At the r2SCAN meta-GGA level, LiBa3Ru2O9 (space group Cmcm) shows a Ru quadrupolar coupling magnitude of 70.4 MHz and a maximum ruthenium nuclear quadrupole resonance (NQR) frequency of 20.7 MHz.
According to r2SCAN meta-GGA, La₈ScIn₂ (space group #71) has an In quadrupolar coupling magnitude of 87.6 MHz and a maximum indium nuclear quadrupole resonance (NQR) frequency of 14.6 MHz.
According to r²SCAN+rVV10, EuAuSb (space group P63/mmc) has a Sb quadrupolar coupling magnitude of 316 MHz and a maximum antimony nuclear quadrupole resonance (NQR) frequency of 94.8 MHz.
According to r2SCAN meta-GGA, Zr₂Pd₂CuAgIn₂ (space group #115) has an In quadrupolar coupling magnitude of 18.8 MHz and a maximum indium nuclear quadrupole resonance (NQR) frequency of 2.91 MHz.
According to r²SCAN+U, CuMgPdF6 (space group P42nm) has a Mg quadrupolar coupling magnitude of 4.72 MHz and a maximum magnesium nuclear quadrupole resonance (NQR) frequency of 1.28 MHz.
According to r²SCAN+rVV10, RbNa(NH₂)₂ (space group #62) has a Na quadrupolar coupling magnitude of 2.23 MHz and a maximum sodium nuclear quadrupole resonance (NQR) frequency of 1.12 MHz.
According to r2SCAN meta-GGA, Sc₂TaRu₅Si₂ (space group #127) has a Ta quadrupolar coupling magnitude of 265 MHz, a maximum tantalum nuclear quadrupole resonance (NQR) frequency of 56.8 MHz, a V_zz(Si) of 0.17 ×10²¹ V/m² and a quadrupole asymmetry parameter for silicon of 0.29.
According to r²SCAN+rVV10, K₂TeBr₂Cl₄ (space group #87) has a Cl quadrupolar coupling magnitude of 31.6 MHz and a maximum chlorine nuclear quadrupole resonance (NQR) frequency of 15.9 MHz.
According to r2SCAN meta-GGA, Ba₂CaB₁₈ (space group #123) has a Ca quadrupolar coupling magnitude of 0.065 MHz and a maximum calcium nuclear quadrupole resonance (NQR) frequency of 0.014 MHz.
According to r2SCAN meta-GGA, HfZrPd4Zn2 (space group P4/mmm) has a Zr quadrupolar coupling magnitude of 0.236 MHz, a maximum zirconium nuclear quadrupole resonance (NQR) frequency of 0.071 MHz, a V_zz(Pd) of 0.15 ×10²¹ V/m², a quadrupole asymmetry parameter for palladium of 0.77, a Pd quadrupolar coupling magnitude of 2.32 MHz and a maximum palladium nuclear quadrupole resonance (NQR) frequency of 0.636 MHz.
At the r2SCAN meta-GGA level, ZrCuAuAl (space group #187) shows an Al quadrupolar coupling magnitude of 9.24 MHz and a maximum aluminum nuclear quadrupole resonance (NQR) frequency of 2.77 MHz.
According to r2SCAN meta-GGA, Hf₂Co₂In (space group #71) has a Co quadrupolar coupling magnitude of 35.2 MHz, a maximum cobalt nuclear quadrupole resonance (NQR) frequency of 7.55 MHz, a V_zz(In) of 15.8 ×10²¹ V/m², a quadrupole asymmetry parameter for indium of 0.51, an In quadrupolar coupling magnitude of 295 MHz and a maximum indium nuclear quadrupole resonance (NQR) frequency of 48.1 MHz.
At the r2SCAN meta-GGA level, Sc₂InSn (space group #123) shows an In quadrupolar coupling magnitude of 328 MHz, a maximum indium nuclear quadrupole resonance (NQR) frequency of 54.6 MHz, a V_zz(Sn) of -16.7 ×10²¹ V/m² and a quadrupole asymmetry parameter for tin of 0.00.
According to r2SCAN meta-GGA, BaSc₂Pt₉ (space group #166) has a Sc quadrupolar coupling magnitude of 0.393 MHz and a maximum scandium nuclear quadrupole resonance (NQR) frequency of 0.084 MHz.
According to r2SCAN meta-GGA, BaPo(BO₃)₂ (space group #148) has an O quadrupolar coupling magnitude of 4.26 MHz and a maximum oxygen nuclear quadrupole resonance (NQR) frequency of 1.14 MHz.
According to r2SCAN meta-GGA, LaNiRhGa₂ (space group #129) has a Ni quadrupolar coupling magnitude of 8.07 MHz, a maximum nickel nuclear quadrupole resonance (NQR) frequency of 4.03 MHz, a V_zz(Rh) of 10.0 ×10²¹ V/m² and a quadrupole asymmetry parameter for rhodium of 0.00.
According to r2SCAN meta-GGA, SrCu₂AlSi (space group #44) has an Al quadrupolar coupling magnitude of 3.87 MHz, a maximum aluminum nuclear quadrupole resonance (NQR) frequency of 1.13 MHz, a V_zz(Si) of 1.41 ×10²¹ V/m² and a quadrupole asymmetry parameter for silicon of 0.27.
According to r²SCAN+U, SrMn₂O₄ (space group #57) has a Mn quadrupolar coupling magnitude of 46.4 MHz and a maximum manganese nuclear quadrupole resonance (NQR) frequency of 13.6 MHz.
At the r2SCAN meta-GGA level, TaNiZn (space group #51) shows a Ni quadrupolar coupling magnitude of 7.91 MHz, a maximum nickel nuclear quadrupole resonance (NQR) frequency of 4.18 MHz, a V_zz(Zn) of 5.27 ×10²¹ V/m², a quadrupole asymmetry parameter for zinc of 0.62, a Zn quadrupolar coupling magnitude of 15.5 MHz and a maximum zinc nuclear quadrupole resonance (NQR) frequency of 4.38 MHz.
At the r²SCAN+rVV10 level, C₁₄H₁₁NO (space group #2) shows a N quadrupolar coupling magnitude of 3.16 MHz and a maximum nitrogen nuclear quadrupole resonance (NQR) frequency of 2.77 MHz.
According to r²SCAN+rVV10, CsLi₂BaBr₅ (space group #123) has a Li quadrupolar coupling magnitude of 0.011 MHz, a maximum lithium nuclear quadrupole resonance (NQR) frequency of 0.006 MHz, a V_zz(Ba) of -1.45 ×10²¹ V/m², a quadrupole asymmetry parameter for barium of 0.00, a Ba quadrupolar coupling magnitude of 8.29 MHz and a maximum barium nuclear quadrupole resonance (NQR) frequency of 4.14 MHz.
According to r2SCAN meta-GGA, Sr₂ZnScO₅ (space group #36) has a Sc quadrupolar coupling magnitude of 16.0 MHz and a maximum scandium nuclear quadrupole resonance (NQR) frequency of 3.30 MHz.
At the r2SCAN meta-GGA level, Mg₃ZnAl₃Ge₂ (space group #189) shows a Zn quadrupolar coupling magnitude of 3.12 MHz, a maximum zinc nuclear quadrupole resonance (NQR) frequency of 0.937 MHz, a V_zz(Al) of -0.16 ×10²¹ V/m², a quadrupole asymmetry parameter for aluminum of 0.40, an Al quadrupolar coupling magnitude of 0.553 MHz and a maximum aluminum nuclear quadrupole resonance (NQR) frequency of 0.161 MHz.
At the r²SCAN+rVV10 level, Ca₃In₃SnBi₂ (space group #189) shows a Bi quadrupolar coupling magnitude of 522 MHz and a maximum bismuth nuclear quadrupole resonance (NQR) frequency of 87.0 MHz.
According to r2SCAN meta-GGA, Hf3RhCu2Al3 (space group P-62m) has an Al quadrupolar coupling magnitude of 3.96 MHz and a maximum aluminum nuclear quadrupole resonance (NQR) frequency of 1.17 MHz.
According to r2SCAN meta-GGA, ScGe2TaO8 (space group I-4m2) has a Ta quadrupolar coupling magnitude of 1309 MHz and a maximum tantalum nuclear quadrupole resonance (NQR) frequency of 280 MHz.
According to r2SCAN meta-GGA, Mg3MnPd4 (space group P4/mmm) has a Pd quadrupolar coupling magnitude of 57.0 MHz and a maximum palladium nuclear quadrupole resonance (NQR) frequency of 16.1 MHz.
According to r2SCAN meta-GGA, La₂CuInS₅ (space group #36) has an In quadrupolar coupling magnitude of 56.1 MHz and a maximum indium nuclear quadrupole resonance (NQR) frequency of 8.84 MHz.
At the r²SCAN+rVV10 level, La₂Sc₂Bi₂P (space group #139) shows a Sc quadrupolar coupling magnitude of 50.7 MHz, a maximum scandium nuclear quadrupole resonance (NQR) frequency of 10.8 MHz, a V_zz(Bi) of -3.13 ×10²¹ V/m², a quadrupole asymmetry parameter for bismuth of 0.00, a Bi quadrupolar coupling magnitude of 32.0 MHz and a maximum bismuth nuclear quadrupole resonance (NQR) frequency of 5.33 MHz.
At the r2SCAN meta-GGA level, CuInZrSe₃ (space group #11) shows an In quadrupolar coupling magnitude of 35.9 MHz, a maximum indium nuclear quadrupole resonance (NQR) frequency of 5.90 MHz, a V_zz(Zr) of -2.95 ×10²¹ V/m², a quadrupole asymmetry parameter for zirconium of 0.27, a Zr quadrupolar coupling magnitude of 12.6 MHz and a maximum zirconium nuclear quadrupole resonance (NQR) frequency of 3.72 MHz.
At the r²SCAN+U level, NiSc₂NpO₈ (space group #12) shows a Sc quadrupolar coupling magnitude of 15.1 MHz and a maximum scandium nuclear quadrupole resonance (NQR) frequency of 2.93 MHz.
At the r2SCAN meta-GGA level, Hf₂InC MAX phase shows an In quadrupolar coupling magnitude of 487 MHz, a maximum indium nuclear quadrupole resonance (NQR) frequency of 81.1 MHz, a V_zz(C) of 0.23 ×10²¹ V/m² and a quadrupole asymmetry parameter for carbon of 0.00.